Computed values

We ran LAK on r2SCAN geometries on an O atom (bonded to 1 Ga and 2 Zn; 3.97 Å from the defect) at interstitial H (charge -1; as a hydroxyl; nearest metals Ga at 2.4 Å, Zn at 2.7 Å, In at 2.7 Å, In at 2.9 Å and Ga at 2.9 Å) in amorphous InGaZnO4 of low density (4.75 g/cm³) (remark: such values missed their lab check; a learned potential made the glass; it may ionize in a larger cell; metals trap two of the electrons, and in HSE06 such forms are almost never as stable as charge +1) and found that its C_Q(¹⁷O) is 4.95 MHz.